Simulation summary

SrPtZn intermetallic [P-6m2, #187], Ni-for-Zn substitution, 1-in-8 replacement by GAM (remark: doubtful) -> substitution energy 0.7 eV
Mg<sub>2</sub>Ir<sub>5</sub>B<sub>2</sub>As [P4/mbm, #127], F-for-B substitution, 1-in-12 replacement by PET-MAD-S 1.6 (machine-learned potential) -> substitution energy 0.9 eV
Pb<sub>3</sub>SnS<sub>4</sub> (lead tin sulfide) [Cmmm, #65], In-for-Pb substitution (site 2 of 2), 1-in-12 replacement by WC (remark: doubtful: it includes the strain energy of another functional's geometry) -> substitution energy 0.4 eV
Au3NbTe4 [P-43m], As substituting for Te, 1 in 16 by HSE06 (remark: doubtful: it includes the strain energy of another functional's geometry) -> substitution energy 1.0 eV
wurtzite-stannite copper zinc germanium sulfide [Pmn2_1], Se_S (site 2 of 3), site fraction 1/16 by PBEsol -> substitution energy 0.4 eV
ordered Hf<sub>0.25</sub>Zr<sub>0.25</sub>Ti<sub>0.5</sub>N [P4mm, #99], Pb-for-Ti substitution (site 2 of 2), 1-in-8 replacement by r2SCAN+SOC -> substitution energy 7.9 eV
Pt<sub>2</sub>NiAl<sub>3</sub> intermetallic [P-4m2, #115], Pd-for-Pt substitution, 1-in-8 replacement by BEEF-vdW (remark: doubtful: it includes the strain energy of another functional's geometry) -> substitution energy 0.8 eV
Zr<sub>5</sub>FeSb<sub>3</sub> (zirconium iron antimonide) [P6<sub>3</sub>/mcm, #193], Pb-for-Sb substitution, 1-in-12 replacement by PBEsol -> substitution energy 1.0 eV
KGa<sub>3</sub> intermetallic [F222, #22], Sn-for-Ga substitution (4-fold site), 1-in-18 replacement by PBEsol -> substitution energy 0.5 eV
Ni2PTe2 [P63/mmc], Fe substituting for Ni, 1 in 12 by r2SCAN+D3(BJ) -> substitution energy 0.6 eV
AgAlSTe [I2<sub>1</sub>2<sub>1</sub>2<sub>1</sub>, #24], I-for-Te substitution, 1-in-8 replacement by PBEsol -> substitution energy 0.8 eV
Ag3PSe4 [Pmn21], Bi substituting for Ag (site 2 of 2), 1 in 12 by r2SCAN -> substitution energy 0.6 eV
YGa<sub>2</sub>Sb (yttrium gallium antimonide) [P4/mmm, #123], Bi-for-Sb substitution, 1-in-8 replacement by r2SCAN+SOC -> substitution energy 0.5 eV
T′-phase La<sub>2</sub>CuO<sub>4</sub>, As-for-O substitution (6-fold site), 1-in-20 replacement by PBEsol -> substitution energy 4.5 eV
Hf<sub>2</sub>Ge (hafnium germanide) [P-62m, #189], Zr-for-Hf substitution (11-fold site), 1-in-18 replacement by vdW-DF-cx (remark: doubtful: it includes the strain energy of another functional's geometry) -> substitution energy -0.3 eV
MgSc<sub>3</sub>Au<sub>2</sub> intermetallic [Pmc2<sub>1</sub>, #26], Pb-for-Mg substitution, 1-in-4 replacement by HSE06 (remark: doubtful: it includes the strain energy of another functional's geometry) -> substitution energy 0.0 eV
zinc-blende BN, Sn-for-B substitution, 1-in-27 replacement by PBEsol -> substitution energy 12.7 eV
ordered InP<sub>0.375</sub>As<sub>0.25</sub>Sb<sub>0.375</sub> [Cm, #8], S-for-P substitution (site 1 of 3), 1-in-9 replacement by r2SCAN+D4 (remark: doubtful) -> substitution energy -0.3 eV
Cu<sub>2</sub>I<sub>3</sub> (copper iodide) [Cc, #9], Hg-for-Cu substitution (site 2 of 2), 1-in-12 replacement by MACE-MPA-0 (machine-learned potential) -> substitution energy -0.4 eV
Pd<sub>2</sub>Si (palladium silicide) [P31m, #157], Ga-for-Pd substitution (11-fold site), 1-in-18 replacement by r2SCAN (remark: doubtful: it includes the strain energy of another functional's geometry) -> substitution energy 1.3 eV
Ca<sub>4</sub>PdAg intermetallic [P4/mcc, #124], Zn-for-Pd substitution, 1-in-4 replacement by r2SCAN -> substitution energy 1.1 eV
tetragonal AgInSe<sub>2</sub>, Na-for-In substitution, 1-in-8 replacement by r2SCAN -> substitution energy 1.2 eV
ferroelectric LiTaO<sub>3</sub> [R3c, #161], B-for-Li substitution, 1-in-8 replacement by vdW-DF3-opt2 -> substitution energy 4.0 eV
VW<sub>3</sub>Cr<sub>4</sub> intermetallic [P4/mmm, #123], Fe-for-vanadium substitution, 1-in-4 replacement by MACE-MPA-0 (machine-learned potential) -> substitution energy 1.1 eV